Computed values

indium monoselenide, freestanding sheet / rSCAN / IP 5.70 eV
mercuric iodide, freestanding sheet / PBEsol / IP 6.04 eV
ZnCl2, sheet, +2% biaxial strain in its plane / r2SCAN+D3(BJ) / IP 8.28 eV
VOCl, sheet / PBE+U / IP 6.91 eV